{"formula": "copper", "sg": "No. 225", "case": "solute Pt on the (111) surface, 12.4 Å terraces separated by type-A steps on unreconstructed (557), with one Pt atom adsorbed in a threefold fcc terrace hollow for every 7.6 Å of step", "xc": "GGA-PBEsol", "height above the unrelaxed terrace [Å]": 1.80, "shortest Pt-Cu distance [Å]": 2.40}